First-principles data

- GaAs in F-43m, ordered alloy with Be on 1 of 8 Ga sites, neutral Ga7BeAs8 cell of symmetry F-43m, in shear on (111) along [11-2], other stresses relaxed: r2SCAN shortest Be-As distance (among the unstrained crystal's neighbours, at the highest stress) 2.24 Å, longest Be-As distance (among the unstrained crystal's neighbours, at the highest stress) 2.45 Å, shortest Ga-As distance (among the unstrained crystal's neighbours, at the highest stress) 2.43 Å, longest Ga-As distance (among the unstrained crystal's neighbours, at the highest stress) 2.57 Å